{"compound": "B9C2N9", "space_group": "#8", "system": "scheme: MBD, parts: layers", "method": "HSE06 without dispersion (on r2SCAN+rVV10's structures)", "exfoliation energy per unit area from dispersion-uncorrected HSE06 [meV Å⁻²]": -3.7}
{"compound": "orthorhombic BiSbSe3", "space_group": "Pnma", "system": "scheme: MBD-FI, parts: layers", "method": "HSE06 without dispersion (on r2SCAN+D4's structures)", "exfoliation energy per unit area from dispersion-uncorrected HSE06 [meV Å⁻²]": 2.4}
{"compound": "NbPo2", "space_group": "P63/mmc", "system": "scheme: MBD-FI, parts: layers", "method": "HSE06 without dispersion (on r2SCAN+rVV10's structures)", "exfoliation energy per unit area from dispersion-uncorrected HSE06 [meV Å⁻²]": 0.7}
{"compound": "2H-WS2", "space_group": "P63/mmc", "system": "scheme: MBD-FI, parts: layers", "method": "HSE06 without dispersion (on r2SCAN+rVV10's structures)", "exfoliation energy per unit area from dispersion-uncorrected HSE06 [meV Å⁻²]": -3.3}
{"compound": "Cd2Al4Cr3Te12", "space_group": "#12", "system": "scheme: MBD-FI, parts: layers", "method": "HSE06 without dispersion (on r2SCAN+rVV10's structures)", "exfoliation energy per unit area from dispersion-uncorrected HSE06 [meV Å⁻²]": -1.7}
{"compound": "NaOH·H2O", "space_group": "#61", "system": "scheme: MBD-FI, parts: layers", "method": "HSE06 without dispersion (on r2SCAN+rVV10's structures)", "exfoliation energy per unit area from dispersion-uncorrected HSE06 [meV Å⁻²]": 7.4}
{"compound": "BiScO2(OH)2", "space_group": "#8", "system": "scheme: MBD-FI, parts: layers", "method": "HSE06 without dispersion (on r2SCAN+D4's structures)", "exfoliation energy per unit area from dispersion-uncorrected HSE06 [meV Å⁻²]": 38.7}
{"compound": "NbSiSe3", "space_group": "#148", "system": "scheme: MBD-FI, parts: layers", "method": "HSE06 without dispersion (on r2SCAN+rVV10's structures)", "exfoliation energy per unit area from dispersion-uncorrected HSE06 [meV Å⁻²]": -1.6}